{"compound": "CrSi", "space_group": "Pm-3m", "method": "AM05", "calculated band gap [eV]": 0.00, "observed": "CrSi (P213): band gap = 0 eV (metallic, no gap)"}
{"compound": "Co6MnPt", "space_group": "P4/mmm", "system": "(100) biaxial strain, ε = +0.75%", "method": "PBEsol", "unit-cell edge length c [Å]": 7.111, "density [g/cm^3]": 11.26, "avg. NN distance r_NN [Å]": 2.463, "shortest Co nearest-neighbour distance [Å]": 2.448, "first-shell Co bond distance (max.) [Å]": 2.568, "strain perpendicular to the (100) plane [%]": -0.637}